Simulation summary

PBE+D3(BJ) gives a P dopant on a S site (site 3 of 4) in vanadium tungsten niobium sulfide (VW$_2$NbS$_8$) (Pmm2) (1 in every 16 substituted) an energy of substitution of 1.8 eV.